{"formula": "orthorhombic Bi₂₄O₄₁V₂", "sg": "P222", "case": "substitutional lead impurity at the bismuth site", "xc": "the study of a defect (r2SCAN, along one configuration coordinate)", "HR factor of the defect": 20.7, "RT width of the acceptor PL band [eV]": 0.577}
{"formula": "hexagonal CTaV₂", "sg": "P6₃/mmc", "case": "(101̄2) slab", "xc": "r2SCAN", "surface energy σ [J/m²]": 2.72}
{"formula": "orthorhombic NiSc₄Te", "sg": "Pnma", "xc": "r2SCAN", "magnetic moment [μB per atom]": 0.00}
{"formula": "rhombohedral BiPbSbZn", "sg": "R3m", "case": "(0001) slab", "xc": "r2SCAN+rVV10", "surface energy σ [J/m²]": 0.41}
{"formula": "Ba2LaPaO6", "sg": "Fm-3m", "case": "(311) surface", "xc": "r2SCAN", "remark": "perhaps lowered by a distortion", "surface energy σ [J/m²]": 0.86}
{"formula": "rhombohedral KO₁₂Sb₃Zn₄", "sg": "R3", "xc": "r2SCAN", "E_f(V_O) at the surface [eV]": 1.44}
{"formula": "NdZnSbO", "sg": "P4/nmm", "xc": "r2SCAN+rVV10", "atomic volume [A^3/atom]": 20.5}
{"formula": "monoclinic CdIn₃Sr₂", "sg": "Cm", "xc": "r2SCAN+rVV10", "theoretical density [g/cm3]": 6.04, "ΔE vs. competing phases [meV/atom]": 5, "cohesive energy per atom [eV atom⁻¹]": 2.76, "N(EF) [per eV per atom]": 0.33}